bilayer of α-In2Se3-type Ga2Te3 (fourfold side down) on α-In2Se3-type Ga2Te3 (fourfold side up) in AcBbA AbBcA stacking, site order: bottom to top, uppercase = anion
functional: r2SCAN+rVV10
remark: not checked against measurements; a layer's own planes slip at some shifts, so it may keep its form only by symmetry
ΔE relative to AcBbA BcCaB stacking: 88.36 meV per unit cell
d$_{int}$ (distance between the layers' facing atomic planes): 4.322 Å